DFT results

ordered Mg0.2Cd0.8O in #82 was studied in SevenNet-l3i5 (machine-learned potential), where its lowest q = 0 optical phonon frequency ν_opt (minus sign if imaginary) equals 82.31 cm-1.
Within PET-OMat-S (machine-learned potential), a (101) slab of Sr4IrAu in #123 (16.9 Å film) is found to have a surface formation energy of 0.31 J m⁻².
Sr2Cu3O5 in Cmmm was studied in PBEsol, where its near-Fermi-level density of states (DOS, window half-width ≈ 0.2 eV) equals 0.316 states/eV per atom.
FrAgSnCl4F2 in #5 was studied in r2SCAN, where its orientationally averaged effective hole mass (harmonic average) equals 3.905 m0, its G_VRH equals 4.01 GPa, its Young's modulus (Voigt–Reuss–Hill average) equals 10.80 GPa, its VRH Poisson's ratio equals 0.346, its vL (polycrystal) equals 2.073 km/s and its transverse wave speed cT in a polycrystalline solid equals 1.006 km/s.